DFT results

| Crystal | Symmetry | Case | Theory | Result | experimental value |
|---|---|---|---|---|---|
| calcium lanthanum tin nitride CaLa2SnN | #123 | neutral N vacancy, N-rich regime | r2SCAN+rVV10 | energy of formation 4.35 eV | - |
| chalcopyrite copper aluminum diselenide | - | - | r2SCAN meta-GGA | bulk modulus B 72 GPa | bulk modulus 84 GPa (chalcopyrite) |
| B3 beryllium telluride | - | - | r2SCAN meta-GGA | ρ_calc 5.01 g/cm3; cohesive energy Ec 3.50 eV atom⁻¹ | density 5.09 g/cm³ (zincblende, calculated density), cohesive energy 661 kJ/mol (heats of formation) |
| KP3Si2 | #15 | - | r2SCAN meta-GGA | heat of formation -0.44 eV atom⁻¹ | - |